Al4Sb3As in P-43m, Mg on Al's site, an ordered alloy, with the pure elements as reservoirs by rev-vdW-DF2 with HSE06 band edges (remark: not checked against measurements) => defect formation energy at mid-gap 0.20 eV, ground-state defect charge for EF − EV = Eg/2 -1 e
amorphous multicomponent oxide with In, Ga and Zn cations in a mole ratio of 2:1:3, In atom (bonded to 5 O at 2.08 to 2.19 Å), defect-free, quenched sample 5 by HSE06 on r2SCAN geometries (remark: such values missed their lab check, which had only other elements; a learned potential made the glass) => ¹¹⁵In quadrupolar coupling constant C_Q 173 MHz